Task: estimate the HSE06 result for Be on Ga's site next to P on N's site in wurtzite GaN (P63mc) (charge 0, spin 1/2, about Cs symmetry, nucleus: Ga with 4 N at 1.97 to 1.98 Å, 3.14 Å from the atom with the most spin) (remark: the isotropic part lacks core polarization).
Answer: ⁶⁹Ga isotropic hyperfine coupling -15.6 MHz and dipolar hyperfine coupling T(⁶⁹Ga) (A∥ = A_iso + 2T) 1.02 MHz

Task: estimate the PBEsol on HSE06 geometries result for Tc on Ga's site in β-Ga2O3 (charge +1, spin 3/2, on the Ga site with 6 O at a mean 2.00 Å, about Cs symmetry, nucleus: Ga with 4 O at 1.82 to 1.86 Å, 3.38 Å from the atom with the most spin, mean of 2 alike, the lower in isotropic coupling's size of 2 such) (remark: the isotropic part lacks core polarization).
Answer: ⁶⁹Ga isotropic hyperfine coupling 14.9 MHz and dipolar hyperfine coupling T(⁶⁹Ga) (A∥ = A_iso + 2T) 1.20 MHz

Q: What does DD-PBE0 on HSE06 geometries give for niobium incorporated on the gallium sublattice (Nb_Ga) in cubic GaP (charge +1, spin 1/2, about D2d symmetry, nucleus: Ga with 4 P at 2.35 to 2.38 Å, 3.91 Å from the atom with the most spin, mean of 8 alike) (remark: the isotropic part lacks core polarization)?
A: The ⁶⁹Ga isotropic hyperfine coupling is 92.4 MHz and the dipolar hyperfine coupling T(⁶⁹Ga) (A∥ = A_iso + 2T) is 4.44 MHz.

Task: estimate the HSE06 result for As on Ga's site next to Be on Ga's site in zinc-blende GaAs (F-43m) (charge 0, spin 1/2, about Cs symmetry, nucleus: Ga with 4 As at 2.45 to 2.46 Å, 6.13 Å from the atom with the most spin) (remark: the isotropic part lacks core polarization).
Answer: ⁶⁹Ga isotropic hyperfine coupling 42.7 MHz and dipolar hyperfine coupling T(⁶⁹Ga) (A∥ = A_iso + 2T) 1.48 MHz